With rev-vdW-DF2, we obtain for the dissociation of adsorbed CF2O into adsorbed CF2 and O on Rh(100) an oxygen-carbon distance in the activated complex (bond being broken) of 2.04 Å, a TS imaginary mode frequency with a frozen slab (absolute value) of 381 1/cm, a q_Bader(ads) at the TS of -0.76 e and a zero-point vibrational energy correction to the forward reaction barrier of -0.04 eV.